DFT results

* Ni2CuIn5 [Imm2], at a pressure of 16 GPa: WC calculated band-gap energy 0.00 eV
* MnFe4Pt4Ni [P4mm]: DFT-PBEsol atomic volume 13.1 Å^3/atom
* SnBi2ZrO6 [R3]: DFT (r2SCAN) m_e* 0.64 m₀
* L21 CrCo2Ge, (110)-plane biaxial strain: -3%: DFT-PBEsol ρ_calc 9.236 g/cm^3, average distance from each atom to its closest neighbor 2.375 Å, shortest Co–neighbor distance in the first coordination shell 2.374 Å, longest Co–X distance (X = first-shell neighbor) 2.466 Å, out-of-plane strain normal to (110) 2.329 %